Simulation summary

amorphous Ga-Zn mixed oxide with a molar Ga-to-Zn ratio of 2:1, 48 Ga atoms, pristine, quenched model 3 by DFT-r2SCAN (remark: such values missed their lab check; a learned potential made the glass) => site-averaged absolute value of C_Q for ⁷¹Ga (all Ga sites) 15.0 MHz, mean absolute ⁷¹Ga quadrupolar coupling constant C_Q over the 37 sites coordinated by 4 O atoms 14.9 MHz, mean absolute ⁷¹Ga quadrupolar coupling constant C_Q over the 11 sites coordinated by 5 O atoms 15.0 MHz
amorphous In-Ga-Zn-O (In:Ga:Zn = 10:1:1), 6 Ga atoms, pristine, quenched model 6 by HSE06 on r2SCAN geometries (remark: such values missed their lab check; a learned potential made the glass) => site-averaged absolute value of C_Q for ⁷¹Ga (all Ga sites) 17.2 MHz, mean absolute ⁷¹Ga quadrupolar coupling constant C_Q over the 4 sites coordinated by 4 O atoms 14.8 MHz
amorphous In-Ga mixed oxide with a molar In-to-Ga ratio of 2:1, 24 Ga atoms, pristine, quenched model 5 by HSE06 on r2SCAN geometries (remark: such values missed their lab check; a learned potential made the glass) => site-averaged absolute value of C_Q for ⁷¹Ga (all Ga sites) 18.8 MHz, mean absolute ⁷¹Ga quadrupolar coupling constant C_Q over the 10 sites coordinated by 4 O atoms 20.8 MHz, mean absolute ⁷¹Ga quadrupolar coupling constant C_Q over the 13 sites coordinated by 5 O atoms 17.6 MHz
amorphous In-Ga mixed oxide with a molar In-to-Ga ratio of 1:2, 48 Ga atoms, pristine, quenched model 7 by HSE06 on r2SCAN geometries (remark: such values missed their lab check; a learned potential made the glass) => site-averaged absolute value of C_Q for ⁷¹Ga (all Ga sites) 17.5 MHz, mean absolute ⁷¹Ga quadrupolar coupling constant C_Q over the 31 sites coordinated by 4 O atoms 18.0 MHz, mean absolute ⁷¹Ga quadrupolar coupling constant C_Q over the 14 sites coordinated by 5 O atoms 17.0 MHz, mean absolute ⁷¹Ga quadrupolar coupling constant C_Q over the 3 sites coordinated by 6 O atoms 15.6 MHz